DFT results

When TiAu2 (I4/mmm) (+2.4% uniaxial deformation along [100]) is calculated with DFT-HSE06, the lowest optical phonon at the zone centre (negative if imaginary) is 109.9 cm⁻¹.
When PtAg5 (Cmmm) is calculated with DFT-HSE06, the lowest optical phonon at the zone centre (negative if imaginary) is 94.51 cm⁻¹.